Computed values

| Crystal | Symmetry | System | Method | Remark | Result |
|---|---|---|---|---|---|
| RaCaScPO6 | F-43m | - | LAK | - | ΔE_f -2.91 eV per atom |
| zinc-blende MgSe | F-43m | - | HSE | - | atomic volume 26.4 Å^3/atom |
| orthorhombic Ag2NiGeSe4 | Pmn2_1 | - | PBEsol+DMFT | - | largest long-lived d-shell local moment in the paramagnetic state 0.447 μB; largest equal-time local magnetic moment of any d shell 1.044 μB; ratio of the quasiparticle effective mass to the band mass 1.600 |
| monoclinic MgZn5STe3Se2 | Pm | - | PET-OMat-S (machine-learned potential) | - | ΔE_f -0.66 eV per atom |
| hexagonal MgZn5 | P-62m | - | r²SCAN | - | atomic volume 15.4 Å^3/atom |
| tetragonal Ca2MgAg4Ga3 | P-4m2 | - | DFT-LDA | - | atomic volume 19.9 Å^3/atom |
| tetragonal V2AuAl | I4/mmm | on the lattice of Ta2AuAl | PET-MAD-S 1.6 (machine-learned potential) | - | second-order elastic constant C44 62.89 GPa; polycrystalline Poisson's ratio ν (Hill average) 0.268 |
| trigonal V2MoO6 | P-31m | +2.4% biaxial strain in the (0001) plane | GGA-PBEsol | - | DOS within ~0.2 eV of E_F 0.443 states/eV per atom; spin polarization P close to the Fermi level 56.78 %; maximum local spin moment 1.363 μB; strain energy 11.30 meV per atom; average in-plane stress (σ_xx + σ_yy)/2 (tensile > 0) 7.961 GPa |
| tetragonal Mg3Lu4Al | P4/mmm | on the lattice of Mg3Sc4Al | SCAN | - | calculated band gap E_g 0.00 eV |
| TcCuF6 | R-3 | +1.5% biaxial strain in the (0001) plane, other dimensions held | r²SCAN | doubtful: the average over energy may be far from the value at the Fermi level itself, and can even change the other way | DOS within ~0.2 eV of E_F 1.534 states/eV per atom |
| CuIn5S4Se4 | P-42m | - | GGA-PBEsol | - | unit-cell parameter a 5.640 angstrom; lattice constant c 11.18 angstrom; mass per unit volume 5.053 g/cm^3; mean NN distance 2.449 angstrom |
| TiMnIr | Imma | - | GGA-PBEsol | - | DOS within ~0.2 eV of E_F 1.176 states/eV per atom; maximum local spin moment 1.864 μB |